Simulation summary

When chalcopyrite zinc tin diarsenide is calculated with r2SCAN meta-GGA, the cohesive energy E_coh is 2.88 eV per atom. When Na2CdSnS4 (C2) is calculated with RPBE, the average volume per atom is 29.0 Å^3/atom.